Formula, Space group, Theory, Mean distance from the Pt site to its 12 nearest neighbours [Å]
Fe2Pt6CuAg, No. 8, DFT (r2SCAN), 2.764
Co3PtNi4, No. 8, DFT (PBEsol), 2.540